DFT results

Crystal & Space group & System & Functional & Result \\
\hline
hexagonal Au$_{5}$Si (gold silicide) & #189 & - & MN12-SX & density of states within about 0.2 eV of the Fermi energy 0.277 states/eV per atom \\
cubic NiCuTe (nickel copper telluride) & #216 & at a pressure of 20 GPa & MS2 & density of states within about 0.2 eV of the Fermi energy 0.413 states/eV per atom; average v$_{F}$ 7.323 10⁵ m/s \\
NiAlSb & F-43m & - & HSE06 & density of states within about 0.2 eV of the Fermi energy 0.221 states/eV per atom; average v$_{F}$ 7.645 10⁵ m/s; Hill-averaged shear modulus G$_{H}$ 46.70 GPa; Young's modulus E in the Hill approximation 123.4 GPa; second-order elastic constant C$_{11}$ 168.9 GPa; second-order elastic constant C$_{12}$ 88.58 GPa \\
cubic Ru$_{2}$AlSi (ruthenium aluminum silicide) & #225 & -0.5% [110] uniaxial strain & r²SCAN & density of states within about 0.2 eV of the Fermi energy 0.388 states/eV per atom; average v$_{F}$ 6.679 10⁵ m/s; ΔE vs. the undeformed cell 0.339 meV per atom; uniaxial stress σ (positive in tension) -1.731 GPa \\
hexagonal Nb-Ru-Pd compound NbRuPd & #194 & - & LDA & density of states within about 0.2 eV of the Fermi energy 0.696 states/eV per atom \\
cubic Zr-Ta-Al compound ZrTaAl$_{4}$ & #216 & - & rev-vdW-DF2 & density of states within about 0.2 eV of the Fermi energy 0.443 states/eV per atom \\
orthorhombic Pt-Rh-Cu compound PtRh$_{2}$Cu & #65 & - & HSE06 & density of states within about 0.2 eV of the Fermi energy 0.867 states/eV per atom; average v$_{F}$ 4.544 10⁵ m/s \\
orthorhombic Zr-Cu-Ni-Ga compound ZrCu$_{2}$Ni$_{2}$Ga & #44 & - & r²SCAN+SOC & density of states within about 0.2 eV of the Fermi energy 0.693 states/eV per atom \\